r2SCAN, averaged at 300 K predicts that Rb3AuSn4 in Pmmn has a ⟨mh*⟩ of 0.482 m_0.

r²SCAN predicts that LiAg2AlF6 in Fm-3m has a high-frequency dielectric constant of 2.62, a lowest zone-centre optical mode frequency of -70 cm⁻¹ and a highest optical phonon frequency for q → 0 including the nonanalytic term of 657 cm⁻¹.

GGA-PBEsol predicts that YAlC in Cmcm has an E_form of -0.44 eV/atom.

r2SCAN+rVV10 predicts that Pb2CdO2Cl2 in C2/m has a net magnetization of 0.00 μ_B/atom.

r²SCAN gives LaRe4Ge2 in P42/mnm a ρ_calc of 14.16 g/cm3, a ΔE vs. competing phases of 164 meV atom⁻¹ and an electronic density of states at the Fermi level N(EF) of 0.62 per eV per atom.

r²SCAN gives LaNbO4 in Cmc21 an E_form of -3.39 eV/atom.

r2SCAN+rVV10 predicts that LiCuF4 in I4/mcm (remark: without LO-TO splitting) has an ω_max(Γ) of 658 cm⁻¹.

linear response in PBEsol predicts that Ti3Se4S2 in P-3m1 has an EPC constant λ of 0.39.

r²SCAN gives Hg2MoO4 in C2/c (remark: with a line 99% as strong at 157 cm⁻¹) a dominant Raman peak position (120–400 cm⁻¹ window) of 295 cm⁻¹.

PBEsol, from the Fermi surface gives Rh3PbBiS2 in R-3m a mean intraband plasma frequency of 2.61 eV.

r2SCAN+rVV10 predicts that CsH in Pm-3m has a pressure coefficient of the mean refractive index of 34.60 10⁻³ per GPa, a highest photoelastic stress coefficient of 6.7 per TPa, a max. AOFM for longitudinal acoustic waves of 20.87 10⁻¹⁵ s³/kg and a maximum Brillouin figure of merit n⁷p²/(ρv) of 276.6 10⁻⁹ m² s/kg.

DD-r2SCANH with spin-orbit coupling gives SrGe2B2O8 in Pnma a calculated band gap Eg of 7.97 eV.

r²SCAN gives Li2Cd3H in P-3m1 a net magnetization of 0.00 μ_B/atom.

r²SCAN gives CeNiAsN in P4/nmm a volume of 16.3 Å3/atom.

r²SCAN gives CaFeZnAs2 in P21/c a maximum eigenvalue of the hole effective-mass tensor of 5.03 m_0, a VB1–VB2 splitting at the VBM of 0.52 eV, a smallest splitting between the lowest and next conduction bands near the conduction band minimum of 0.21 eV, a closest approach in energy of the top valence band to the next lower band around the VBM of 0.22 eV, a magnitude of the exchange splitting of the conduction band edge of 0.00 eV and an absolute VBM offset between spin channels of 0.00 eV.

r²SCAN predicts that Ba2Pt in Pnma (no spin) has a ρ_calc of 6.34 g/cm3, a cohesive energy of 3.94 eV/atom and an electronic density of states at the Fermi level N(EF) of 0.525 per eV per atom.

r2SCAN+rVV10 gives NdPt2O4 in I41/a a volume of 12.6 Å3/atom.

r²SCAN gives Na7HgCd in F222 a net magnetization of 0.00 μ_B/atom.

Boltzmann equation in PET-MAD, on a structure that the potential relaxed and DFT didn't gives Be3WN4 in I-42m (temperature: 300) a MLIP-BTE ⟨κ_lat⟩ at 300 K of 52.72 W/mK, a largest eigenvalue of the κl tensor at 300 K (MLIP + BTE) of 54.52 W/mK, a lattice thermal conductivity along the least conductive direction at 300 K (BTE, machine-learned potential) of 49.12 W/mK, a lattice thermal conductivity anisotropy ratio κ_max/κ_min at 300 K (BTE, machine-learned potential) of 1.11, an orientation-averaged phonon thermal conductivity at 300 K excluding phonon-isotope scattering (BTE with MLIP force constants) of 54.72 W/mK and a mean ratio of phonon linewidth to phonon frequency at 300 K from the Boltzmann equation with MLIP force constants of 0.4 %.

r²SCAN predicts that SrAu2Ge2 in I4/mmm has an average interband ε2 from 800 to 2500 nm of 12.0, an average C_abs/V of a small sphere in water (λ = 700–1350 nm) of 8.7 μm² per μm³ and an average C_abs/V of a small sphere in water (λ = 400–700 nm) of 15.4 μm² per μm³.

a calculation of effective masses (r2SCAN on HSE06's structure, without spin-orbit coupling) predicts that Sr2YTaO6 in I4/m has an effective hole mass mh* along the direction of smallest mass of 2.90 m_0, a maximum eigenvalue of the hole effective-mass tensor of 5.45 m_0, a VB1–VB2 splitting at the VBM of 0.28 eV, a smallest splitting between the lowest and next conduction bands near the conduction band minimum of 0.00 eV and a closest approach in energy of the top valence band to the next lower band around the VBM of 0.00 eV.

r2SCAN+rVV10 predicts that BaSr4O5 in I4/mmm has a ρ_calc of 5.28 g/cm3, a ΔE vs. competing phases of 27 meV atom⁻¹ and a cohesive energy of 5.40 eV/atom.

r2SCAN+rVV10 gives CaGa2As2 in R-3m a conduction-band density of states effective mass of 0.51 m_0, a m*e along the lightest axis of 0.21 m_0, a m*e along the heaviest axis of 0.25 m_0, an energy separation to the next conduction band at the CBM of 0.53 eV, a density of states effective mass of holes mdh of 0.15 m_0 and an effective hole mass mh* along the direction of smallest mass of 0.05 m_0.

anisotropic Eliashberg theory in PBEsol predicts that LiTa2Se4 in P-3m1 has a Tc (aniso. Eliashberg) of 2.9 K.